Simulation summary

When CdAl2Te4 (P-42m) (on the lattice of ZnAl2Te4) is calculated with HSE06, the B_0 is 43 GPa.

When fcc lithium is calculated with LDA, the B_0 is 16 GPa. In experiments on Li (Im-3m), the bulk modulus is 11.6 GPa (300 K).

When HfTa6Nb2 (P-3m1) is calculated with PET-OMat-S (machine-learned potential), the B_0 is 164 GPa.

We ran HSE06 on GeSiCSn (I212121) (+1% uniaxial strain along [010]) and found that its longest C–X distance (X = first-shell neighbor) is 1.931 Å and its average Poisson strain is -0.280 %.